DFT results

- intermetallic TiWNiCu (space group No. 99), Pt atom occupying a Cu lattice site (PtCu), on 1 of 8 sublattice sites: r2SCAN+rVV10 (remark: doubtful) total spin moment ms of the cell 6.412 μB
- barium strontium vanadium oxide Ba2SrV2O8 (space group No. 166), neutral O self-interstitial (O_i), simulation box of 26 atoms: HLE17 total spin moment ms of the cell 2.001 μB, highest spin magnetic moment among all atomic sites 1.235 μB
- UNI, neutral N vacancy (VN) in a sheet, simulation box of 24 atoms: r²SCAN total spin moment ms of the cell 19 μB, highest spin magnetic moment among all atomic sites 1.888 μB
- CoPt3 (space group Pm-3m), Ta substituting for Co, 1 in 8: PBEsol (remark: doubtful) total spin moment ms of the cell 19.13 μB
- magnesium zinc oxide Mg4Zn3O7 (space group No. 146), Ag atom occupying a Zn lattice site (AgZn), on 1 of 6 sublattice sites: r²SCAN total spin moment ms of the cell 0.999 μB, highest spin magnetic moment among all atomic sites 0.419 μB
- cesium gallium bromide CsGaBr4 (space group No. 62), neutral Cs vacancy (VCs), simulation box of 24 atoms: optB88-vdW (remark: doubtful) total spin moment ms of the cell 0.427 μB, highest spin magnetic moment among all atomic sites 0.107 μB
- SrSeO3 (space group No. 62), Fe atom occupying a Se lattice site (FeSe), on 1 of 8 sublattice sites: TASK total spin moment ms of the cell 3.982 μB, highest spin magnetic moment among all atomic sites 3.267 μB
- chalcopyrite ZnSnAs2, Ni atom occupying a Zn lattice site (NiZn), on 1 of 8 sublattice sites: r2SCAN+rVV10 (remark: doubtful: the moment doesn't fit the electron count, so bands are partly filled on this k-mesh) total spin moment ms of the cell 1.185 μB, highest spin magnetic moment among all atomic sites 0.709 μB
- calcium gallium oxide CaGa4O7 (space group No. 15), vanadium atom occupying a Ga lattice site (site 2 of 2), on 1 of 8 sublattice sites: PBEsol+SOC total spin moment ms of the cell 1.945 μB, highest spin magnetic moment among all atomic sites 1.699 μB, highest atom-resolved orbital moment mL in absolute value 0.051 μB
- beta-FeSi2, Rh atom occupying a Fe lattice site (RhFe) (site 2 of 2), on 1 of 8 sublattice sites: PBEsol total spin moment ms of the cell 0.998 μB, highest spin magnetic moment among all atomic sites 0.235 μB
- zinc titanium nitride ZnTiN2 (space group No. 122), neutral Zn vacancy (VZn), simulation box of 40 atoms: PBEsol (remark: doubtful: the moment doesn't fit the electron count, so bands are partly filled on this k-mesh) total spin moment ms of the cell 1.713 μB, highest spin magnetic moment among all atomic sites 0.169 μB
- Ba2ZnSi2O7 (space group C2/c), Cl substituting for O (site 4 of 4), 1 in 14: r²SCAN total spin moment ms of the cell 1 μB, highest spin magnetic moment among all atomic sites 0.113 μB
- Rb2AsH (space group Cmcm), Sr substituting for Rb, 1 in 16: r²SCAN (remark: doubtful: the moment doesn't fit the electron count, so bands are partly filled on this k-mesh) total spin moment ms of the cell 0.750 μB, highest spin magnetic moment among all atomic sites 0.015 μB
- magnesium manganese tin oxide MgMn2SnO6 (space group No. 146), F atom occupying an O lattice site (FO) (site 1 of 2), on 1 of 24 sublattice sites: r²SCAN total spin moment ms of the cell 33 μB, highest spin magnetic moment among all atomic sites 4.170 μB
- ilmenite-type MgTiO3, Mn atom occupying a Mg lattice site (MnMg), on 1 of 8 sublattice sites: rMS-RPBEl total spin moment ms of the cell 5 μB, highest spin magnetic moment among all atomic sites 4.412 μB
- PbBi3Fe3TiO12 (space group No. 1), neutral O vacancy (VO) (site 12 of 12), simulation box of 40 atoms: mBEEF (remark: not the ground state) total spin moment ms of the cell 28 μB, highest spin magnetic moment among all atomic sites 4.006 μB
- scandium vanadium rhodium boride Sc2VRh5B2 (space group No. 127), Zr atom occupying a vanadium lattice site (Zr_V), on 1 of 4 sublattice sites: r²SCAN (remark: doubtful) total spin moment ms of the cell 4.69 μB
- molybdenum vanadium telluride Mo3VTe8 (space group No. 187), neutral Te vacancy (Vac_Te) (site 3 of 4), simulation box of 36 atoms: r²SCAN total spin moment ms of the cell 5.065 μB, highest spin magnetic moment among all atomic sites 1.261 μB
- Dion–Jacobson CsBiNb2O7, neutral Cs vacancy (VCs), simulation box of 44 atoms: vdW-DF-cx total spin moment ms of the cell 0.982 μB, highest spin magnetic moment among all atomic sites 0.145 μB
- BSF (space group No. 38), neutral interstitial Li (Li_i), simulation box of 24 atoms: DD-r2SCANH (remark: doubtful) total spin moment ms of the cell 0.250 μB, highest spin magnetic moment among all atomic sites 0.022 μB
- rubidium potassium gold sulfide RbKAu2S2 (space group No. 38), As atom occupying a S lattice site (AsS) (6-fold site), on 1 of 8 sublattice sites: PBEsol total spin moment ms of the cell 1 μB, highest spin magnetic moment among all atomic sites 0.290 μB
- In6AlP4As3 (space group No. 8), neutral In vacancy (VIn) (site 5 of 6), simulation box of 42 atoms: MS0 (remark: doubtful: the moment doesn't fit the electron count, so bands are partly filled on this k-mesh) total spin moment ms of the cell 2.1 μB, highest spin magnetic moment among all atomic sites 0.319 μB
- In3Ga5Se4S4 (space group No. 156), Br atom occupying a Se lattice site (BrSe) (site 2 of 4), on 1 of 12 sublattice sites: r2SCAN+D3(BJ) total spin moment ms of the cell 1 μB, highest spin magnetic moment among all atomic sites 0.153 μB
- K2NiF4-type Rb2NiF4, Fe atom occupying a Ni lattice site (FeNi), on 1 of 4 sublattice sites: MS-PBEl total spin moment ms of the cell 2 μB, highest spin magnetic moment among all atomic sites 3.647 μB